Simulation summary

RPBE predicts that cubic SiC (F-43m) (tensile axis [100], superimposed isotropic tension held at 2 GPa, remaining stresses relaxed, with the hydrostatically expanded crystal as the stress and strain reference) has a true tensile stress (at 30% tensile strain) of 81.5 GPa, a true tensile stress (at 32.5% tensile strain) of 82.7 GPa, a true tensile stress (at 35% tensile strain) of 82.2 GPa and a true tensile stress (at 37.5% tensile strain) of 80.5 GPa.

r²SCAN predicts that cubic CoAl (Pm-3m) (uniaxial strain εzz, z ⊥ (111), εxx = εyy = εxy = 0) (remark: run without spin, though a magnetic state lies lower at the highest stress) has a true tensile stress (at 1.2% tensile strain) of 4.77 GPa, a true tensile stress (at 3% tensile strain) of 11.0 GPa, a true tensile stress (at 6% tensile strain) of 19.4 GPa, a true tensile stress (at 9% tensile strain) of 25.5 GPa, a true tensile stress (at 12% tensile strain) of 29.9 GPa and a true tensile stress (at 15% tensile strain) of 33.0 GPa.

r²SCAN gives TaAl3 (I4/mmm) (D022 structure, under a constant hydrostatic pressure of 4 GPa, in tension along [001], other stresses relaxed, stress and strain counted from the hydrostatic state) a true tensile stress (at 1% tensile strain) of 3.01 GPa, a true tensile stress (at 2.5% tensile strain) of 7.31 GPa, a true tensile stress (at 5% tensile strain) of 13.9 GPa, a true tensile stress (at 7.5% tensile strain) of 19.7 GPa, a true tensile stress (at 10% tensile strain) of 24.7 GPa and a true tensile stress (at 12.5% tensile strain) of 28.9 GPa.

GGA-PBEsol gives a periodically ordered alloy containing 1 Be_In per 8 In lattice sites in InP (F-43m) (neutral In7BeP8 supercell, space group F-43m, uniaxial tension along [111], all other stress components relaxed) a true tensile stress (at 1% tensile strain) of 0.91 GPa, a true tensile stress (at 2.5% tensile strain) of 2.27 GPa, a true tensile stress (at 5% tensile strain) of 4.57 GPa, a true tensile stress (at 7.5% tensile strain) of 6.84 GPa, a true tensile stress (at 10% tensile strain) of 8.64 GPa and a true tensile stress (at 11.2% tensile strain) of 9.09 GPa.

GGA-PBEsol gives hexagonal ZnO (P63mc) (WZ, [10-11] tension, other σij = 0) a true tensile stress (at 15% tensile strain) of 18.2 GPa, a true tensile stress (at 17.5% tensile strain) of 20.7 GPa, a true tensile stress (at 19.3% tensile strain) of 21.7 GPa and a true tensile stress (at 20% tensile strain) of 21.5 GPa.

RPBE predicts that a periodically ordered alloy containing 1 N_Si per 16 Si lattice sites in Si (Fd-3m) (neutral Si15N supercell, space group R3m, uniaxial tension along [111], all other stress components relaxed) (remark: the cell distorts with no load, and only one orientation of that was followed) has a true tensile stress (at 15% tensile strain) of 14.6 GPa, a true tensile stress (at 17.5% tensile strain) of 14.7 GPa, a true tensile stress (at 18.8% tensile strain) of 14.6 GPa and a true tensile stress (at 20% tensile strain) of 13.9 GPa.

RPBE predicts that a periodically ordered alloy containing 1 Sc_Ti per 8 Ti lattice sites in TiN (Fm-3m) (neutral Ti7ScN8 cell of symmetry Fm-3m, in tension along [100], other stresses relaxed) has a true tensile stress (at 13.7% tensile strain) of 27.5 GPa, a true tensile stress (at 15% tensile strain) of 27.4 GPa and a true tensile stress (at 17.5% tensile strain) of 26.6 GPa.

GGA-PBEsol predicts that cubic BAs (F-43m) (tensile axis [100], superimposed isotropic tension held at 2 GPa, remaining stresses relaxed, with the hydrostatically expanded crystal as the stress and strain reference) has a true tensile stress (at 30% tensile strain) of 48.1 GPa, a true tensile stress (at 32.5% tensile strain) of 48.0 GPa, a true tensile stress (at 35% tensile strain) of 47.4 GPa and a true tensile stress (at 37.5% tensile strain) of 45.9 GPa.

GGA-PBEsol predicts that a periodically ordered alloy containing 1 C_Ge per 16 Ge lattice sites in Ge (Fd-3m) (neutral Ge15C supercell, space group F-43m, uniaxial tension along [111], all other stress components relaxed) has a true tensile stress (at 12.5% tensile strain) of 10.9 GPa, a true tensile stress (at 13.8% tensile strain) of 10.8 GPa, a true tensile stress (at 15% tensile strain) of 11.0 GPa, a true tensile stress (at 17.5% tensile strain) of 11.0 GPa, a true tensile stress (at 20% tensile strain) of 11.0 GPa and a true tensile stress (at 21.2% tensile strain) of 10.9 GPa.

optB88-vdW predicts that hexagonal WS2 (P63/mmc) (2H, uniaxial tensile stress along [2-1-10]) has a true tensile stress (at 15% tensile strain) of 17.8 GPa.

RPBE predicts that PtAl2 (Fm-3m) (fluorite-type structure, under a constant hydrostatic tension of 2 GPa, in tension along [111], other stresses relaxed, stress and strain counted from the hydrostatic state) has a true tensile stress (at 15% tensile strain) of 11.5 GPa.

r²SCAN predicts that tetragonal TiO2 (P42/mnm) (rutile-type, tension parallel to [001] (other stress components fully relaxed)) (remark: past the first instability in r2SCAN) has a true tensile stress (at 15% tensile strain) of 38.1 GPa, a true tensile stress (at 17.5% tensile strain) of 41.7 GPa, a true tensile stress (at 20% tensile strain) of 44.6 GPa, a true tensile stress (at 22.5% tensile strain) of 47.0 GPa, a true tensile stress (at 25% tensile strain) of 48.8 GPa and a true tensile stress (at 27.5% tensile strain) of 50.3 GPa.

r²SCAN gives cubic FeAl (Pm-3m) (tensile axis ∥ [111], all other σij = 0) (remark: a lower, probably false magnetic state was set aside; run without spin, though a magnetic state lies lower at the highest stress) a true tensile stress (at 15% tensile strain) of 29.4 GPa.

r2SCAN+rVV10 gives trigonal HfS2 (P-3m1) (1T polytype, uniaxial tension along [10-10], all other stress components relaxed) a true tensile stress (at 1% tensile strain) of 1.44 GPa, a true tensile stress (at 2.5% tensile strain) of 3.51 GPa, a true tensile stress (at 5% tensile strain) of 6.69 GPa, a true tensile stress (at 7.5% tensile strain) of 9.57 GPa, a true tensile stress (at 10% tensile strain) of 12.1 GPa and a true tensile stress (at 12.5% tensile strain) of 14.2 GPa.

RPBE predicts that cubic InAs (F-43m) (uniaxial strain εzz, z ⊥ (111), εxx = εyy = εxy = 0) has a true tensile stress (at 1.2% tensile strain) of 1.00 GPa, a true tensile stress (at 3% tensile strain) of 2.42 GPa, a true tensile stress (at 6% tensile strain) of 4.45 GPa, a true tensile stress (at 9% tensile strain) of 5.99 GPa, a true tensile stress (at 12% tensile strain) of 6.96 GPa and a true tensile stress (at 14% tensile strain) of 7.17 GPa.

RPBE gives a periodically ordered alloy containing 1 Sc_Mo per 16 Mo lattice sites in Mo (Im-3m) (Mo15Sc (Pm-3m), neutral cell, [100] uniaxial tension with lateral and shear stresses relaxed) a true tensile stress (at 1% tensile strain) of 3.26 GPa, a true tensile stress (at 2.5% tensile strain) of 7.80 GPa, a true tensile stress (at 5% tensile strain) of 14.3 GPa, a true tensile stress (at 7.5% tensile strain) of 19.4 GPa, a true tensile stress (at 10% tensile strain) of 23.2 GPa and a true tensile stress (at 12.5% tensile strain) of 25.0 GPa.